1. LiSnBr₃ in Cmc2₁: r2SCAN + spin-orbit coupling spin-splitting energy ΔE (VB) 31 meV, conduction band spin-splitting energy 110 meV, coefficient α of the linear-in-k spin splitting in the conduction band 0.94 eV Å
2. RbNaZn2P2 in P-3m1: r2SCAN + spin-orbit coupling spin-splitting energy ΔE (VB) 0.00 meV, coefficient α of the SOC-induced valence-band spin splitting 0.00 eV Å, conduction band spin-splitting energy 0.00 meV, coefficient α of the linear-in-k spin splitting in the conduction band 0.00 eV Å
3. Ga₂S₃ in P6₁22: r2SCAN + spin-orbit coupling spin-splitting energy ΔE (VB) 0.00 meV, conduction band spin-splitting energy 0.00 meV
4. In₂GaCl₃ in P1̄: r2SCAN + spin-orbit coupling spin-splitting energy ΔE (VB) 0.00 meV, coefficient α of the SOC-induced valence-band spin splitting 0.00 eV Å, conduction band spin-splitting energy 0.00 meV, coefficient α of the linear-in-k spin splitting in the conduction band 0.00 eV Å
5. BaYCuTeS2 in Cmcm: r2SCAN + spin-orbit coupling spin-splitting energy ΔE (VB) 0.00 meV, coefficient α of the SOC-induced valence-band spin splitting 0.00 eV Å, conduction band spin-splitting energy 0.00 meV, coefficient α of the linear-in-k spin splitting in the conduction band 0.00 eV Å
6. α-NaSbS₂: r2SCAN + spin-orbit coupling spin-splitting energy ΔE (VB) 0.00 meV, coefficient α of the SOC-induced valence-band spin splitting 0.00 eV Å, conduction band spin-splitting energy 0.00 meV, coefficient α of the linear-in-k spin splitting in the conduction band 0.00 eV Å
7. RbICl2 in R-3m: r2SCAN + spin-orbit coupling spin-splitting energy ΔE (VB) 0.00 meV, coefficient α of the SOC-induced valence-band spin splitting 0.00 eV Å, conduction band spin-splitting energy 0.00 meV, coefficient α of the linear-in-k spin splitting in the conduction band 0.00 eV Å
8. TlHg₂InBr₄ in P1: r2SCAN + spin-orbit coupling spin-splitting energy ΔE (VB) 6 meV, coefficient α of the SOC-induced valence-band spin splitting 0.12 eV Å, conduction band spin-splitting energy 72 meV